formula & space group & method & result \\
\hline
MgAg2 & Cmcm & r2SCAN & resistivity times mean free path along worst axis 10.1 ×10⁻¹⁶ Ω m² \\
AcMgPbI & R$\bar{3}$m & r²SCAN+rVV10 & distance to the next valence band 0.00 eV \\